{"formula": "ZrNbSr2O6", "sg": "P4/mmm", "case": "at 5 GPa", "xc": "PBE", "density of states within about 0.2 eV of the Fermi level [states/eV per atom]": 0.206}
{"formula": "CdSnP2 (cadmium tin phosphide)", "sg": "R3m", "xc": "PBE", "density of states within about 0.2 eV of the Fermi level [states/eV per atom]": 0.129}
{"formula": "GaCuF4", "sg": "R-3m", "case": "on the lattice of CuInF4", "xc": "vdW-DF-cx", "remark": "doubtful", "density of states within about 0.2 eV of the Fermi level [states/eV per atom]": 0.319}
{"formula": "AlB2-type yttrium diboride", "xc": "WC", "density of states within about 0.2 eV of the Fermi level [states/eV per atom]": 0.328, "mean Fermi velocity [10⁵ m/s]": 6.009}
{"formula": "Cu5Ni4Co", "sg": "P-6m2", "case": "-3% biaxial strain in the (0001) plane", "xc": "AM05", "density of states within about 0.2 eV of the Fermi level [states/eV per atom]": 0.898, "spin polarisation near the Fermi level [%]": -23.40, "largest spin moment on one atom [μB]": 1.457}
{"formula": "CoHfSi2", "sg": "Pmma", "xc": "r2SCAN", "density of states within about 0.2 eV of the Fermi level [states/eV per atom]": 0.718}
{"formula": "AlAu", "sg": "Pm-3m", "xc": "PBEsol", "density of states within about 0.2 eV of the Fermi level [states/eV per atom]": 0.356, "mean Fermi velocity [10⁵ m/s]": 10.54, "energy relative to the Cmmm structure [meV/atom]": 21.77}
{"formula": "Co6FeMn", "sg": "P4/mmm", "xc": "PBE", "remark": "doubtful", "density of states within about 0.2 eV of the Fermi level [states/eV per atom]": 1.208, "spin polarisation near the Fermi level [%]": -46.57, "largest spin moment on one atom [μB]": 2.544}
{"formula": "MoWO5", "sg": "Amm2", "xc": "PBEsol", "density of states within about 0.2 eV of the Fermi level [states/eV per atom]": 0.300}
{"formula": "Al5Lu", "sg": "P6/mmm", "xc": "LDA (VWN)", "density of states within about 0.2 eV of the Fermi level [states/eV per atom]": 0.557}
{"formula": "Al4Ni3Pt", "sg": "Pm", "xc": "PBE", "density of states within about 0.2 eV of the Fermi level [states/eV per atom]": 0.354}
{"formula": "Cr2HF", "sg": "P-4m2", "case": "at 6 GPa", "xc": "PBE", "remark": "not the ground state", "density of states within about 0.2 eV of the Fermi level [states/eV per atom]": 1.075, "mean Fermi velocity [10⁵ m/s]": 1.731, "spin polarisation near the Fermi level [%]": 60.40, "largest spin moment on one atom [μB]": 1.781}
{"formula": "InLa3", "sg": "P63/mmc", "case": "-3.6% biaxial strain in the (10-10) plane", "xc": "PBEsol", "density of states within about 0.2 eV of the Fermi level [states/eV per atom]": 1.208, "energy relative to the unstrained cell [meV/atom]": 18.69, "mean in-plane stress, positive in tension [GPa]": -2.711}
{"formula": "hcp silver", "sg": "P63/mmc", "case": "+1.5% biaxial strain in the (11-20) plane, other dimensions held", "xc": "PBEsol", "density of states within about 0.2 eV of the Fermi level [states/eV per atom]": 0.294, "mean Fermi velocity [10⁵ m/s]": 12.88, "energy relative to the unstrained cell [meV/atom]": 5.280, "mean in-plane stress, positive in tension [GPa]": 3.606}
{"formula": "VW2HfN2", "sg": "P4mm", "case": "at 2 GPa", "xc": "PBEsol", "density of states within about 0.2 eV of the Fermi level [states/eV per atom]": 0.410}
{"formula": "ordered Zr0.5Ti0.5Si", "sg": "Pmn21", "case": "+1.6% biaxial strain in the (010) plane", "xc": "rSCAN", "density of states within about 0.2 eV of the Fermi level [states/eV per atom]": 0.277}
{"formula": "Sn2Cu3Pd3", "sg": "R3m", "xc": "PBE", "density of states within about 0.2 eV of the Fermi level [states/eV per atom]": 0.340}
{"formula": "MnTe (manganese telluride)", "sg": "P63/mmc", "case": "at 4 GPa", "xc": "LDA", "remark": "doubtful", "density of states within about 0.2 eV of the Fermi level [states/eV per atom]": 0.392}
{"formula": "TaSiC2", "sg": "P63mc", "case": "+2.25% biaxial strain in the (0001) plane, other dimensions held", "xc": "PBEsol", "density of states within about 0.2 eV of the Fermi level [states/eV per atom]": 0.350, "energy relative to the unstrained cell [meV/atom]": 16.89, "mean in-plane stress, positive in tension [GPa]": 10.22}
{"formula": "MoSi2C3", "sg": "P3m1", "xc": "TPSS", "density of states within about 0.2 eV of the Fermi level [states/eV per atom]": 0.261}
{"formula": "SbBN2", "sg": "Pmmn", "xc": "LDA", "density of states within about 0.2 eV of the Fermi level [states/eV per atom]": 0.264}
{"formula": "ZnSn", "sg": "I-4m2", "xc": "PBE", "density of states within about 0.2 eV of the Fermi level [states/eV per atom]": 0.536, "mean Fermi velocity [10⁵ m/s]": 11.79}
{"formula": "In3AsSb2", "sg": "I4/mmm", "case": "-4.5% biaxial strain in the (001) plane", "xc": "PBE", "remark": "doubtful: the k-mesh, or the interpolation on it, may be too coarse", "density of states within about 0.2 eV of the Fermi level [states/eV per atom]": 0.559}
{"formula": "ZrHfN2", "sg": "Pmmn", "xc": "WC", "density of states within about 0.2 eV of the Fermi level [states/eV per atom]": 0.269}